DFT (r2SCAN) gives the P21/c monoclinic phase of ZrO2 with Y dopants at 6.25% of cation sites and charge-neutralizing O vacancies at 1.56% of sites (relaxed lattice parameters and positions (zero stress), one Zr30Y2O63 SQS, no configurational averaging) (remark: not checked against measurements) an energy relative to the polar Pca21 phase of -42.3 meV per formula unit.
DFT-LDA gives antipolar orthorhombic (Pbca) ZrO2 co-doped with 6.25 cat.% Ga and 6.25 cat.% Nb (relaxed lattice parameters and positions (zero stress), one Zr28Ga2Nb2O64 SQS, no configurational averaging) (remark: not checked against measurements) an energy relative to the polar Pca21 phase of 1.3 meV per formula unit.
DFT (r2SCAN) gives the P21/c monoclinic phase of HfO2 with Ba dopants at 6.25% of cation sites and charge-neutralizing O vacancies at 3.12% of sites (relaxed lattice parameters and positions (zero stress), one Hf30Ba2O62 SQS, no configurational averaging) (remark: not checked against measurements) an energy relative to the polar Pca21 phase of -14.8 meV per formula unit.
HSE06 on r²SCAN+rVV10 geometries predicts that HfO2 + 6.25 at.% Ni (cation basis), orthorhombic Pbca, antipolar, with 3.12% of O sites empty to balance the dopant charge (relaxed lattice parameters and positions (zero stress), one Hf30Ni2O62 SQS, no configurational averaging) (remark: not checked against measurements) has an energy relative to the polar Pca21 phase of -4.7 meV per formula unit.
DFT (r2SCAN) gives tetragonal (P42/nmc) Hf0.5Zr0.5O2 co-doped with La on 6.25% and Ti on 3.12% of the cation sites, with compensating vacancies on 1.56% of the O sites (relaxed lattice parameters and positions (zero stress), one Zr15Hf14La2TiO63 SQS, no configurational averaging) (remark: the same calculation in r2SCAN+rVV10 missed its lab check) an energy relative to the polar Pca21 phase of 7.5 meV per formula unit.
DFT (r2SCAN) gives a Pbcn-phase HfO2 supercell with 3.12 La and 3.12 Al substituents per 100 cation sites and 1.56 charge-compensating vacancies per 100 O sites (relaxed lattice parameters and positions (zero stress), one Hf30LaAlO63 SQS, no configurational averaging) (remark: not checked against measurements) an energy relative to the polar Pca21 phase of 26.0 meV per formula unit.
DFT-LDA predicts that tetragonal (P42/nmc) Hf0.5Zr0.5O2 co-doped with Al on 12.5% and Ge on 6.25% of the cation sites, with compensating vacancies on 3.12% of the O sites (relaxed lattice parameters and positions (zero stress), one Hf13Zr13Al4Ge2O62 SQS, no configurational averaging) (remark: the same calculation in r2SCAN+rVV10 missed its lab check; the polar phase is strongly distorted; the tetragonal cell is distorted, and is tetragonal only on average) has an energy relative to the polar Pca21 phase of -92.0 meV per formula unit.
DFT-LDA gives O-deficient t-Hf0.25Zr0.75O2 (P42/nmc) with 6.25% of O sites vacant and uncompensated (relaxed lattice parameters and positions (zero stress), one Zr24Hf8O60 SQS, no configurational averaging) (remark: the same calculation in r2SCAN+rVV10 missed its lab check) an energy relative to the polar Pca21 phase of 13.7 meV per formula unit.
DFT (r2SCAN) gives the nonpolar orthorhombic Pbcn polymorph of HfO2 in which Ta occupies 6.25% of the metal positions and N occupies 3.12% of the anion positions (relaxed lattice parameters and positions (zero stress), one Hf30Ta2O62N2 SQS, no configurational averaging) (remark: not checked against measurements) an energy relative to the polar Pca21 phase of 8.8 meV per formula unit.
DFT (PBEsol) predicts that the antipolar Pbca phase of ZrO2 with 12.5% of the cations replaced by La, another 6.25% by Si and 3.12% of the O atoms removed for charge compensation (relaxed lattice parameters and positions (zero stress), one Zr26La4Si2O62 SQS, no configurational averaging) (remark: not checked against measurements; the polar phase is strongly distorted) has an energy relative to the polar Pca21 phase of -6.5 meV per formula unit.
r²SCAN+rVV10 predicts that antipolar orthorhombic (Pbca) HfO2 with Al on 6.25% of the cation sites, compensating vacancies on 1.56% of the O sites and uncompensated vacancies on 1.56% of the O sites (stress-free, one quasi-random Hf30Al2O62 cell) (remark: not checked against measurements) has an energy relative to the polar Pca21 phase of 12.0 meV per formula unit.
DFT (PBEsol) gives a Pbcn-phase HfO2 supercell with 3.12 Gd and 3.12 Sc substituents per 100 cation sites and 1.56 charge-compensating vacancies per 100 O sites (relaxed lattice parameters and positions (zero stress), one Hf30GdScO63 SQS, no configurational averaging) (remark: not checked against measurements) an energy relative to the polar Pca21 phase of 79.6 meV per formula unit.
DFT-LDA predicts that monoclinic (P21/c) ZrO2 with Nb on 12.5% of the cation sites and N on 6.25% of the anion sites (stress-free, one quasi-random Zr28Nb4O60N4 cell) (remark: not checked against measurements) has an energy relative to the polar Pca21 phase of -51.5 meV per formula unit.
r²SCAN+rVV10 predicts that antipolar orthorhombic (Pbca) Hf0.5Zr0.5O2 with Nb on 12.5% of the cation sites and charge-compensating vacancies on 3.12% of the cation sites (relaxed lattice parameters and positions (zero stress), one Zr14Hf13Nb4O64 SQS, no configurational averaging) (remark: not checked against measurements) has an energy relative to the polar Pca21 phase of -11.9 meV per formula unit.
r²SCAN+rVV10 predicts that HfO2, o-phase, Pbca, antipolar (fully relaxed cell) (remark: not checked against measurements) has an energy relative to the polar Pca21 phase of -19.8 meV per formula unit.
DFT (r2SCAN) predicts that antipolar orthorhombic (Pbca) ZrO2 with Si on 6.25% of the cation sites, with the dopants filling adjacent cation planes in turn, normal to the polar phase's c axis (no external stress, supercell composition Zr30Si2O64) (remark: not checked against measurements) has an energy relative to the polar Pca21 phase of 1.9 meV per formula unit.